Computed values

## Ti2MnIr2CoAl2 (P-4m2, No. 115), substitutional Zn impurity at the Mn site (Zn(Mn)), sublattice concentration 1/4
BEEF-vdW results
remark: doubtful: it includes the strain energy of another functional's geometry
substitutional energy: 0.85 eV

## Al4PAs3 (I-42m), Ge substituting for P, 1 in 5
DFT-r2SCAN results
substitutional energy: 2.51 eV

## YMn2Al2C (P4/mmm), N substituting for C, 1 in 4
DFT-r2SCAN results
substitutional energy: -0.52 eV

## ordered MoS1.5Se0.5 (R3m, No. 160), substitutional P impurity at the Se site (P(Se)) (site 1 of 2), sublattice concentration 1/6
SevenNet-l3i5 (machine-learned potential) results
remark: doubtful: it includes the strain energy of another functional's geometry
substitutional energy: 0.64 eV

## calcite-type iron borate (R-3c, No. 167), substitutional Co impurity at the Fe site (Co(Fe)), sublattice concentration 1/8
AM05 results
remark: doubtful: it includes the strain energy of another functional's geometry
substitutional energy: 1.43 eV

## CaPtAl4 (P21/m, No. 11), substitutional Zn impurity at the Al site (Zn(Al)) (4-fold site), sublattice concentration 1/16
SCAN+rVV10 results
remark: doubtful: it includes the strain energy of another functional's geometry
substitutional energy: 0.70 eV

## Lu2Ir2O7 (Fd-3m, No. 227), substitutional P impurity at the O site (P(O)) (next to 4 Lu), sublattice concentration 1/28
MACE-MPA-0 (machine-learned potential) results
substitutional energy: 8.56 eV

## pentavanadium octasulfide (C2/m, No. 12), substitutional Zn impurity at the vanadium site (Zn(V)) (site 1 of 3), sublattice concentration 1/10
DFT (LDA) results
remark: doubtful: it includes the strain energy of another functional's geometry
substitutional energy: 1.78 eV